gaseous As(OMe)⁻, anion of: methoxoarsenic | ωB97M-V//ωB97X-D3(BJ) | lowest-energy spin multiplicity: 2
gaseous Rh(acac)(C2H4)⁻, anion of: (acetylacetonato)(ethylene)rhodium | ωB97M-V//ωB97X-D3(BJ) | lowest-energy spin multiplicity: 2
gaseous WS⁺, cation of: tungsten monosulfide | ωB97M-V//ωB97X-D3(BJ) | lowest-energy spin multiplicity: 4
gaseous AuMe3(py), py: pyridine | ωB97M-V//PBE0-D3(BJ) | spin multiplicity 2S+1 of the electronic ground state: 1
gaseous Rh(PF3)4⁺, cation of: tetrakis(trifluorophosphine)rhodium | ωB97M-V//ωB97X-D3(BJ) | lowest-energy spin multiplicity: 1
gaseous Ru(tBu-dad), name: (1,4-di-tert-butyl-1,4-diazabutadiene)ruthenium | ωB97M-V//ωB97X-D3(BJ) (remark: a ground state's spin is unsure) | lowest-energy spin multiplicity: 3
gaseous Ta(NtBu)(NMe2), name: (tert-butylimido)(dimethylamido)tantalum | ωB97M-V//ωB97X-D3(BJ) | lowest-energy spin multiplicity: 1
gaseous Mo(CO)2(N2)⁻, anion of: dicarbonyl(dinitrogen)molybdenum | ωB97M-V//ωB97X-D3(BJ) | lowest-energy spin multiplicity: 2
gaseous TaMe⁺, cation of: methyltantalum | ωB97M-V//ωB97X-D3(BJ) | lowest-energy spin multiplicity: 4
gaseous MoOCl(NEt2)⁻, anion of: chloro(diethylamido)oxomolybdenum | ωB97M-V//ωB97X-D3(BJ) | lowest-energy spin multiplicity: 2
gaseous Ni(CH3O)(acac), acac: acetylacetonate | ωB97M-V//ωB97X-D3(BJ) | 2S+1 (ground state): 3
gaseous Mo(OH)3⁺, cation of: trihydroxomolybdenum | ωB97M-V//ωB97X-D3(BJ) (remark: a ground state's spin is unsure) | lowest-energy spin multiplicity: 3
gaseous Mo(dmae), name: (2-dimethylaminoethoxo)molybdenum | ωB97M-V//ωB97X-D3(BJ) | lowest-energy spin multiplicity: 6
gaseous SiH(NMe2)2⁺, cation of: bis(dimethylamido)hydridosilicon | ωB97M-V//ωB97X-D3(BJ) | lowest-energy spin multiplicity: 1
gaseous WBr5 | ωB97M-V//PBE0-D3(BJ) (remark: spin-orbit coupling is treated only roughly) | spin multiplicity 2S+1 of the electronic ground state: 2
gaseous ClF4⁺, cation of: chlorine tetrafluoride | ωB97M-V//ωB97X-D3(BJ) | lowest-energy spin multiplicity: 1
gaseous Rh(allyl)⁻, anion of: (allyl)rhodium | ωB97M-V//ωB97X-D3(BJ) (remark: more diffuse functions might bind the anion more) | lowest-energy spin multiplicity: 2
gaseous SiF2 | ωB97M-V//PBE0-D3(BJ) | spin multiplicity 2S+1 of the electronic ground state: 1
gaseous NiHF⁺, rearranged, cation of: fluorohydridonickel | ωB97M-V//ωB97X-D3(BJ) | lowest-energy spin multiplicity: 2
gaseous IrOI2, name: diiodooxoiridium | ωB97M-V//ωB97X-D3(BJ) | lowest-energy spin multiplicity: 2
gaseous Mo(NCMe)⁺, rearranged, cation of: (acetonitrile)molybdenum | ωB97M-V//ωB97X-D3(BJ) | lowest-energy spin multiplicity: 6
gaseous Ga(allyl)Me⁺, cation of: (allyl)(methyl)gallium | ωB97M-V//ωB97X-D3(BJ) | lowest-energy spin multiplicity: 1
gaseous Ru(C6H6)2⁺, cation of: bis(benzene)ruthenium | ωB97M-V//ωB97X-D3(BJ) | lowest-energy spin multiplicity: 2
gaseous Zr(OH)3 | ωB97M-V//PBE0-D3(BJ) | spin multiplicity 2S+1 of the electronic ground state: 2
gaseous MoFCl4⁻, anion of: tetrachlorofluoromolybdenum | ωB97M-V//ωB97X-D3(BJ) | lowest-energy spin multiplicity: 3
gaseous ZrF(OH)⁺, cation of: fluoro(hydroxo)zirconium | ωB97M-V//ωB97X-D3(BJ) | lowest-energy spin multiplicity: 2
gaseous InH2(OH2)⁻, in loosely held pieces, anion of: aquadihydridoindium | ωB97M-V//ωB97X-D3(BJ) | lowest-energy spin multiplicity: 1